Simulation summary

BaSb2B2O7 (R32, #155) by PBEsol => Debye temperature from elastic constants 309.0 K